Calculated properties

According to hybrid DFT (HSE06), Mn on Ga's site next to interstitial Be in wurtzite GaN (P63mc) (charge +1, spin 5/2, about Cs symmetry, nucleus: Ga with 4 N at 1.88 to 2.03 Å and 1 Be at 2.27 Å, 3.6 Å from the atom with the most spin, mean of 2 alike) (remark: the isotropic part lacks core polarization) has a principal ⁶⁹Ga hyperfine value (smallest in size) of 7.95 MHz, a principal ⁶⁹Ga hyperfine value (middle in size) of 8.36 MHz and a principal ⁶⁹Ga hyperfine value (largest in size) of 9.91 MHz.
At the hybrid DFT (HSE06) level, Ag on Ga's site in β-Ga2O3 (C2/m) (charge -1, spin 1/2, on the Ga site with 6 O at a mean 2.00 Å, about C1 symmetry, nucleus: Ga with 4 O at 1.81 to 1.87 Å, 3.29 Å from the atom with the most spin) (remark: the isotropic part lacks core polarization) shows a principal ⁶⁹Ga hyperfine value (smallest in size) of -10.6 MHz, a principal ⁶⁹Ga hyperfine value (middle in size) of -13.4 MHz and a principal ⁶⁹Ga hyperfine value (largest in size) of -14.4 MHz.